Simulation summary

At the HSE level, trigonal CdBe<sub>4</sub>MgTe<sub>6</sub> [P3, trigonal] (remark: doubtful: it includes the strain energy of another functional's geometry) shows an excess enthalpy over a mechanical mixture of P31m Be<sub>5</sub>CdTe<sub>6</sub> and P31m Mg<sub>5</sub>CdTe<sub>6</sub> of 43.96 meV atom⁻¹.